Formula	Space group	Case	Theory	Remark	Result
Al6P2AsSb3	P3m1	+1.5% biaxial strain in the (11-20) plane	DFT (r2SCAN)	-	lowest optical phonon frequency at Γ (imaginary shown as negative) 38.24 1/cm
CdPb2Se4Sn	No. 160	-	DD-PBE0	-	calculated energy band gap 0.48 eV
NbSi2Ti3	No. 65	-	SCAN	-	average DOS within approximately ±0.2 eV of the Fermi level 0.736 states/eV per atom
La2AgCd3	P-6m2	-	hybrid DFT (HSE06)	-	E_f -0.38 eV per atom
Pb3Hf2SnO9	P3m1	-	MACE-MPA-0 (machine-learned potential)	-	V/N 14.5 Å^3/atom
MgV2O6	C2/m	-	ωB97X	-	calculated energy band gap 9.46 eV
GeMnRhTi	No. 216	-	PBEsol+DMFT	-	calculated energy band gap 0.00 eV
Al3As4B3Sb2	No. 156	-0.75% biaxial strain in the (0001) plane	DFT (PBEsol)	-	lowest optical phonon frequency at Γ (imaginary shown as negative) 36.77 1/cm
Cs2TlCl3	Immm	+1.5% biaxial strain in the (001) plane	hybrid DFT (HSE06)	-	d_max from Cs to its first coordination shell 3.550 angstrom; strain component in the direction normal to (001) -1.291 %
Au2CdI4	I-42m	-	DFT (r2SCAN)	-	E_f -0.39 eV per atom
H2HfSe	No. 160	-	DFT (LDA)	doubtful: the gap is so narrow that the bands may be inverted	m_e* 0.30 m_0
CuS	No. 186	-	DFT (LDA)	-	average DOS within approximately ±0.4 eV of the Fermi level 0.724 states/eV per atom
Nb2ReS8Zr	No. 156	-1.6% biaxial strain in the (0001) plane	rVV10	-	unit cell dimension a 3.357 angstrom; c-axis length 24.37 angstrom; mass per unit volume 5.026 g/cm3; mean NN distance 2.493 angstrom; shortest Re–neighbor distance in the first coordination shell 2.432 angstrom; d_max from Re to its first coordination shell 2.434 angstrom
Mg2NSb	No. 166	-	PET-OMat-S (machine-learned potential)	-	isotropic shear modulus μ (Hill approximation) 43.19 GPa; Young's modulus (Voigt–Reuss–Hill average) 106.3 GPa; elastic tensor component C11 179.0 GPa; elastic tensor component C12 94.67 GPa; elastic tensor component C13 -23.92 GPa; elastic tensor component C33 165.2 GPa
Ca2AlSi3	Imm2	-	DFT (r2SCAN)	-	EPC constant λ 0.509; electronic MFP λ_e (T = 300 K) 6.240 nm
Sr4Sb2O	I4mm	-	DFT (r2SCAN)	-	elastic Debye temperature θ_D 258.0 K
Ti2V2W	No. 166	-	DFT (PBEsol)	without LO-TO splitting	ω_max(Γ) 258 1/cm
Mg3N2Sb2Sr3	No. 69	-	DFT (LDA)	-	V/N 21.0 Å^3/atom
Al6CaZn	No. 123	-	hybrid DFT (HSE06)	-	calculated energy band gap 0.00 eV
Li2O4PTl	No. 121	-	SevenNet-l3i5+D3(BJ) (machine-learned potential)	-	lowest optical phonon frequency at Γ (imaginary shown as negative) 72.44 1/cm
ClLa2N	No. 166	-	DFT (PBEsol)	without LO-TO splitting	ω_max(Γ) 369 1/cm
AsFrNa2S4	No. 121	+2.25% biaxial strain in the (100) plane, other dimensions held	r²SCANh	-	calculated minimum direct band gap 3.234 eV
Sc2ZnAl3	R-3m	-	DFT (r2SCAN)	-	unit cell dimension a 5.339 angstrom; c-axis length 12.81 angstrom; mass per unit volume 3.723 g/cm3; mean NN distance 2.784 angstrom
Cu2SrZn2Zr	No. 164	-	PET-OMAD-S (machine-learned potential)	-	lowest optical phonon frequency at Γ (imaginary shown as negative) 65.66 1/cm